At the r2SCAN meta-GGA level, barium germanate (P-1) shows an effective electron mass at 5° to the a direction of 0.43 m₀, an electron effective mass m* along a direction tilted 4° from the reciprocal axis b* of 0.44 m₀ and an electron effective mass at 2° from the c axis of 0.47 m₀.